Computed values

Crystal & Case & Functional & Remark & Log10 of the reaction probability per collision from the gas (300 °C, if the layer doesn't block it) \\
\hline
RhF$_{6}$* → RhF$_{5}$* + F* step on RhSi(011) with Si termination, MnP prototype, axes b < a < c, and 7.6 Cl per nm² preadsorbed & 1.58 nm² surface supercell & harmonic transition-state theory on optB88-vdW//rev-vdW-DF2 & the same calculation in rev-vdW-DF2 missed its lab check on clean surfaces' barriers; the layer rearranges into a higher form than its reference, and a lower one may exist; any barrier to entering the layer is left out; may be too fast, as any rise to the separated fragments isn't counted & 0.0 \\